DFT results

When Fe2LaGe2 [I4/mmm] (element: La) is calculated with DFT-LDA, the field gradient Vzz at La is -17.29 10²¹ V/m², the asymmetry η of the gradient at La is 0.00, the quadrupole coupling of ¹³⁹La is 86.14 MHz and the frequency of ¹³⁹La's highest NQR line is 18.46 MHz.